Computed values

compound & space group & case & method & result \\
\hline
Si2CGe & P-4m2 & As substituting for Ge, 1 in 8 & PBEsol & DOS within ~0.4 eV of E$_F$ 0.174 states/eV per atom \\
CoAgAl$_2$ & P4/mmm & (1 1 0) surface plane, 4.0 Å film & PBEsol & γ$_{surf}$ 1.68 J/m² \\